At the rVV10 level, a neutral Mo monovacancy ($\mathrm{V_{Mo}}$) (site 3 of 3) in WMo$_3$N$_2$ (#115) (24-atom host supercell) shows a density of states within about 0.4 eV of the Fermi level of 0.561 states/eV per atom.
According to SG4, AgSn$_4$Sb$_5$ (#139) has a density of states within about 0.4 eV of the Fermi level of 0.508 states/eV per atom.
According to HSEsol, a neutral Pd monovacancy ($\mathrm{V_{Pd}}$) (next to 2 Al, 6 Pd and 4 Sc) in Sc$_2$Pd$_5$Al (#55) (32-atom host supercell) has a density of states within about 0.4 eV of the Fermi level of 0.376 states/eV per atom.
According to MS-B86bl, Mg$_3$Y$_3$PtCu$_2$ (#189) has a density of states within about 0.4 eV of the Fermi level of 0.884 states/eV per atom.
According to HSE06, Pb on the Al site ($\mathrm{Pb_{Al}}$) in Ta$_4$AlC$_3$ (#194) (x_Pb = 25%) has a density of states within about 0.4 eV of the Fermi level of 0.269 states/eV per atom.
At the r2SCAN level, a neutral La monovacancy ($\mathrm{V_{La}}$) in La$_2$Pt$_4$Al$_3$Si (#115) (30-atom host supercell) shows a density of states within about 0.4 eV of the Fermi level of 0.547 states/eV per atom.
At the SOGGA level, Sr$_3$TaTi$_2$O$_9$ (#164) shows a density of states within about 0.4 eV of the Fermi level of 0.196 states/eV per atom.
At the r2SCAN+D3(BJ)-ATM level, a neutral C monovacancy ($\mathrm{V_{C}}$) (site 2 of 3) in ZrTi$_7$C$_4$ (#6) (36-atom host supercell) shows a density of states within about 0.4 eV of the Fermi level of 0.675 states/eV per atom.
At the mBEEF level, Zr$_2$GaN (#194) shows a density of states within about 0.4 eV of the Fermi level of 0.346 states/eV per atom.
At the TASK level, a neutral La monovacancy ($\mathrm{V_{La}}$) (next to 4 Ge, 4 La, 8 Ni and 6 P) in La$_2$Ni$_4$GeP$_3$ (#99) (30-atom host supercell) shows a density of states within about 0.4 eV of the Fermi level of 0.561 states/eV per atom.
At the r2SCAN level, a neutral Mg-on-Ag antisite in Mg5AgIn4 (P4/mmm) (40-atom cell) (remark: doubtful) shows a density of states within about 0.4 eV of the Fermi level of 0.320 states/eV per atom.
At the HSE12s level, Ca2Cu4AlGe3 (P-4m2) shows a density of states within about 0.4 eV of the Fermi level of 0.332 states/eV per atom.